Simulation summary

CuAuIn (Imma, No. 74) / rVV10 / D(E) averaged from about 0.2 eV below to about 0.2 eV above EF 0.273 states/eV per atom
MoPt₂ (Immm, No. 71), -1% strain applied along the [010] axis / PET-OMAD-S (machine-learned potential) (remark: without LO-TO splitting) / highest-frequency Γ mode without LO–TO splitting 190 cm⁻¹